Computed values

r²SCAN+rVV10 with HSE06 band edges gives a film of monoclinic HfTe₃(001) on cubic KNiF₃(110) (remark: this method failed a lab check: a barrier's change between two metals on one substrate) an n-SBH of 2.18 eV and a p-SBH of 4.06 eV.
r²SCAN+rVV10 predicts that cubic Pd₁₆S₇(110) on top of tetragonal NiF₂(100) (remark: this method failed a lab check: work of separation) has an ideal work of separation of 0.81 J/m2.
r²SCAN+rVV10 with HSE06 band edges gives I41/amd YVO4(110) on P63mc GaN(10-10) a VBO (film relative to the substrate) of -1.95 eV and a CBO (film relative to the substrate) of -0.69 eV.
r²SCAN+rVV10 with HSE06 band edges predicts that Pmc21 InGaN2(010) [wurtzite (10-10)] on R-3m YOF(0001) has a VBO (film relative to the substrate) of 1.99 eV and a CBO (film relative to the substrate) of -3.08 eV.
r²SCAN+rVV10 gives cubic V₃Ge(100) on top of B1 CdO(100) (remark: this method failed a lab check: work of separation) an ideal work of separation of 2.80 J/m2.
DFT (r2SCAN) gives W₃Ta in contact with HfSiO₄ (remark: a learned potential made the glass) an electrode work function (WF) after interface cleavage of 4.165 eV and a work of adhesion W_ad for rigid separation of 1.886 J/m2.
DFT (r2SCAN) gives ZrNi₃ in contact with Ge(100) an interface energy of 0.54 J/m2.
DFT (r2SCAN) predicts that RuB₂ in contact with 6H-SiC(0001) has an interface energy of 1.84 J/m2.